First-principles data

Task: estimate the PBEsol on r2SCAN+rVV10 geometries result for a freestanding (001)-oriented film of TiO₂ in the α-PbO₂ structure (Pbcn, 10 cation layers thick) (hkl relative to a 4.5 Å × 5.5 Å × 4.9 Å cell, unpassivated) (remark: not checked against measurements; these methods wrongly put other TiO2 phases below rutile).
Answer: total energy minus that of the bulk rutile (P42/mnm) phase 164.2 meV per cation and bulk energy of the corresponding polymorph with respect to rutile (P42/mnm) -23.0 meV per cation